Sc2O3 in non-crystalline form, reaction Sc-O + HF → Sc-F + H-O of one molecule with one Sc-O bond, at one 2.18 Å bond picked for a low transition state, with the attacked Sc bonded to 7 O, and the leaving O to 4 Sc at angles of 98°, 104° and 143° to the bond, in the product / r2SCAN+rVV10 (remark: a learned potential made the glass; other bonds change too; the molecule falls apart with no barrier; the attacked bond doesn't fully break) / net charge on the attacked Sc by Bader partitioning: 2.10 e / Bader charge of the leaving oxygen: -1.39 e / Bader charge on the F atom of the molecule: -0.83 e / atoms-in-molecules (AIM) net charge of the transferred hydrogen: 0.62 e